DFT results

[RPBE] the Σ29 (423)[11-2] symmetric tilt grain boundary in fcc Cu (remark: not checked against measurements): work of separation = 1.79 J/m²
[PBEsol] CsCl-type NiAl with a Σ13 (510)[001] symmetric tilt grain boundary (remark: not checked against measurements): work of separation = 3.83 J/m²